Computed values

Formula  Space group  System  Theory  Remark  Result
Zr2AgIn intermetallic  P4/mmm  (1 1 0) surface plane, 4.4 Å slab  HISS  doubtful: it includes the strain energy of another functional's geometry  surface energy 1.48 J/m2
GaAl4Sb5  I-4m2  (100) surface, 6.5 Å film  HSE06  -  electron affinity 4.67 eV
CaFe4Al8 intermetallic  C2/m  neutral vacant aluminum site (Va(Al)) (14-fold site), supercell of 26 atoms  PBEsol+DMFT  -  largest lasting moment of a d shell in the paramagnet 1.180 μB; largest instantaneous moment of a d shell 1.995 μB
In2AlNP2  Imm2  -  MACE-MPA-0 (machine-learned potential)  without LO-TO splitting  highest zone-center phonon frequency 449 cm-1
PtPdAuGa intermetallic  P4mm  -  PBEsol  -  density of states within about 0.4 eV of the Fermi level 0.275 states/eV per atom
Zr2VSe6 (zirconium vanadium selenide)  -  atomically thin sheet  PBEsol  -  density of states within about 0.4 eV of the Fermi level 0.444 states/eV per atom; spin polarisation near the Fermi level 63.90 %; largest spin moment on one atom 1.112 μB
Nb6AlGa intermetallic  Pm-3  -  WC  doubtful: it includes the strain energy of another functional's geometry  energy of mixing from Nb3Al and Nb3Ga in the Pm-3n structure -3.090 meV/atom
ScTe4 (scandium telluride)  P4/mcc  -  PET-MAD-S 1.6 (machine-learned potential)  -  shear modulus (Hill average) 14.23 GPa; Young's modulus (Hill average) 36.45 GPa; elastic constant C11 57.24 GPa; elastic constant C12 17.61 GPa; elastic constant C13 14.47 GPa; elastic constant C33 44.07 GPa
TaW6  I4/mmm  -  PBEsol  -  computed band gap 0.00 eV
Ag3Br2Cl2  P-1  -  WC  -  density of states within about 0.4 eV of the Fermi level 0.452 states/eV per atom
AsSb2P3  Cm  -  r2SCAN-L  doubtful: it includes the strain energy of another functional's geometry  formation energy 0.09 eV/atom
Sn2Ge5Si  Cm  neutral silicon antisite on the tin site (Si(Sn)) (next to 1 Ge, 2 Si and 1 Sn), supercell of 32 atoms  r²SCAN  -  density of states within about 0.4 eV of the Fermi level 0.039 states/eV per atom
HfTiCu intermetallic  I4mm  (1 1 0) surface plane, 10.7 Å slab  r2SCAN+D3(BJ)+SOC  -  work function 4.01 eV
RuNi2Cu intermetallic  P-6m2  (11-20) surface plane, 3.8 Å slab  r²SCAN  doubtful: it includes the strain energy of another functional's geometry  surface energy 2.40 J/m2
TaMoRhCo intermetallic  Fmmm  -  GAM  -  volume 14.5 Å³/atom
MnHgC4N4S4  P1  neutral N vacancy, 28-atom cell, from the pure elements  PET-OMat-S+D3(BJ) (machine-learned potential)  -  formation energy 2.25 eV
BaTlAs (barium thallium arsenide)  P3m1  -  HSE06  -  computed band gap 1.40 eV
TaWMo5 intermetallic  I4mm  neutral vacant molybdenum site (Va(Mo)) (site 5 of 5), supercell of 35 atoms  r2SCAN+SOC  -  density of states within about 0.4 eV of the Fermi level 0.541 states/eV per atom
LaRhBN  P4/nmm  gadolinium replacing lanthanum (Gd(La)), substituted fraction x = 1/8  r²SCAN  -  substitution energy 0.10 eV
Ga12Al9Ge2P19  P1  middle impurity pair  r²SCAN  doubtful  interaction energy of the pair (negative for attraction) 0.179 eV
InMnVF6 (indium manganese vanadium fluoride)  P312  (11-20) surface plane, 11.0 Å slab  HISS  doubtful: the cells may differ in a second way, such as a distortion that only some of them made, so their differences needn't come from the stated change  computed band gap 3.71 eV
CaPt2AlSi (calcium platinum aluminum silicide)  P4/nmm  (1 0 0) surface plane, 8.3 Å slab  N12  -  work function 3.66 eV
Ag2Cu7Al3 intermetallic  Imm2  -  PET-MAD-S 1.6 (machine-learned potential)  without LO-TO splitting  highest zone-center phonon frequency 294 cm-1
MoVSe2Te2  Pm  sheet, 1 layer  r2SCAN+rVV10  -  cleavage energy 0.41 J/m2